We ran DFT (LDA) on SnGeSeTe [R3m] and found that its computed lowest direct bandgap is 0.386 eV. We ran DFT-r2SCAN on Ta2Mo4C3 [C2/m] (-2.4% biaxial strain in the (001) plane) and found that its a-axis lattice constant is 10.62 angstrom, its b lattice parameter is 2.997 angstrom, its unit cell dimension c is 7.268 angstrom, its calculated density is 11.47 g/cm^3, its mean distance to the closest neighbouring atom is 2.114 angstrom and its minimum first-shell distance around C is 2.098 angstrom.